DFT-PBEsol gives volume diffusion of chlorine in iridium (remark: the same calculation in r2SCAN missed its lab check) an Em of the Cl–vacancy complex on Ir sites of 3.26 eV.